GW (G0W0@PBEsol) gives tetragonal SrFCl in P4/nmm (on the lattice of BaFCl) a theoretical E$_{g}$ (direct) of 7.858 eV.